Calculated properties

| Crystal | Symmetry | Case | Theory | Calculated bandgap [eV] |
|---|---|---|---|---|
| (110) Li2CaI4 surface | C2/m, No. 12 | 8.6 Å thick | DFT-HSE06 | 4.94 |
| YCu4Al2 | I4/mmm | (101) surface, 4.0 Å film | r2SCAN+SOC | 0.00 |